{"formula": "WCr₂₂C₆", "sg": "Fm-3m, #225", "xc": "DFT (r2SCAN)", "energy of formation [eV/atom]": 0.1}
{"formula": "Fe₉O₁₀", "sg": "P-1, #2", "xc": "PBEsol+DMFT at 600 K, paramagnetic", "remark": "probably too wide", "gap of the paramagnet by DMFT [eV]": 3.3}
{"formula": "MgFeTi4O10", "sg": "Amm2", "xc": "G0W0 from HSE06", "least direct gap within one spin by G0W0 from HSE06 [eV]": 1.83, "splitting of the conduction edge between the spins by G0W0 from HSE06 [eV]": 0.00, "band gap by G0W0 from HSE06 [eV]": 1.82, "splitting of the valence edge between the spins by G0W0 from HSE06 [eV]": 0.00}
{"formula": "ScNi5P2", "sg": "Immm", "xc": "DFT (r2SCAN)", "remark": "the magnetic order is undecided", "largest atomic moment [μB]": 0.30, "magnetisation [T]": 0.12, "size of the spin polarisation at Fermi level [%]": 22, "lead of parallel spins over the best other order [meV per magnetic atom]": 2}
{"formula": "ordered ZnTe₀.₂Se₀.₈", "sg": "I-4, #82", "xc": "hybrid DFT (HSE06)", "volume [Å³/atom]": 24}
{"formula": "Cu₂ZnGeTeS₃ (010)", "sg": "Cm, #8", "xc": "DFT (r2SCAN)", "surface energy [J/m2]": 0.5}
{"formula": "Hf₃CuSi₃", "sg": "C2/m, #12", "xc": "DFT (r2SCAN)", "energy of formation [eV/atom]": -0.8}
{"formula": "TiCr₂Ni₉", "sg": "P4/mmm, #123", "xc": "DFT-PBEsol", "energy of formation [eV/atom]": -0.2}
{"formula": "GaTi₃N₂ (10-12)", "sg": "P6₃/mmc, #194", "xc": "DFT (r2SCAN)", "surface energy [J/m2]": 2.0}
{"formula": "Ca₃Ni₇B₂", "sg": "R-3m, #166", "xc": "DFT (r2SCAN)", "energy of formation [eV/atom]": -0.3}
{"formula": "PtVO4", "sg": "I41md", "xc": "DFT (r2SCAN)", "volume [Å³/atom]": 10}
{"formula": "LiNbO3-type LiUO₃", "xc": "DFT (r2SCAN)", "bulk modulus [GPa]": 93}
{"formula": "Ta3NbV4O20", "sg": "Pm", "xc": "G0W0 from HSE06", "least direct gap by G0W0 from HSE06 [eV]": 4.19, "excess of the least direct gap over the band gap by G0W0 from HSE06 [eV]": 0.04}
{"formula": "Mn₃Ge₅", "sg": "P-4n2, #118", "xc": "DFT (r2SCAN)", "shear modulus [GPa]": 63, "Young's modulus [GPa]": 145}
{"formula": "IrSbTe", "sg": "P2₁3, #198", "xc": "DFT (r2SCAN)", "bulk modulus [GPa]": 133}
{"formula": "Mg3ZnS4", "sg": "Pmn21", "case": "(010) surface", "xc": "DFT (r2SCAN)", "ionization energy [eV]": 6.6}